{"compound": "La12Ga5Sn", "space_group": "Immm", "method": "DFT (r2SCAN)", "states at Fermi level with spin-orbit coupling [per eV per atom]": 0.82}
{"compound": "Ta4WCr", "space_group": "P4/mmm", "method": "DFT (r2SCAN)", "states at Fermi level with spin-orbit coupling [per eV per atom]": 0.87, "cohesive energy with spin-orbit coupling [eV/atom]": 6.86}
{"compound": "Ba3Pt2As4", "space_group": "C2/m", "method": "r2SCAN+rVV10", "states at Fermi level with spin-orbit coupling [per eV per atom]": 0.38}
{"compound": "FeOTe", "space_group": "Pmma", "method": "r2SCAN+rVV10", "states at Fermi level with spin-orbit coupling [per eV per atom]": 0.56}
{"compound": "Cr2RhPt9", "space_group": "P4/mmm", "method": "DFT (r2SCAN)", "states at Fermi level with spin-orbit coupling [per eV per atom]": 1.26, "cohesive energy with spin-orbit coupling [eV/atom]": 5.10}
{"compound": "BaIrIn4", "space_group": "Pmma", "method": "DFT (r2SCAN)", "states at Fermi level with spin-orbit coupling [per eV per atom]": 0.30}
{"compound": "Sr2YPt4Zn3", "space_group": "P-4m2", "method": "DFT (r2SCAN)", "states at Fermi level with spin-orbit coupling [per eV per atom]": 0.45}
{"compound": "ZrSnGe", "space_group": "Cmcm", "method": "DFT (r2SCAN)", "states at Fermi level with spin-orbit coupling [per eV per atom]": 0.25}
{"compound": "ScRhSn4", "space_group": "I4/mcm", "method": "DFT (r2SCAN)", "states at Fermi level with spin-orbit coupling [per eV per atom]": 0.36}
{"compound": "Hf2FeSi", "space_group": "Cmcm", "method": "DFT (r2SCAN)", "states at Fermi level with spin-orbit coupling [per eV per atom]": 0.45, "cohesive energy with spin-orbit coupling [eV/atom]": 5.84}
{"compound": "Pd6AuBi", "space_group": "P4/mmm", "method": "DFT (r2SCAN)", "states at Fermi level with spin-orbit coupling [per eV per atom]": 0.72}
{"compound": "BaAuZn2Al", "space_group": "Imm2", "method": "DFT (r2SCAN)", "states at Fermi level with spin-orbit coupling [per eV per atom]": 0.53}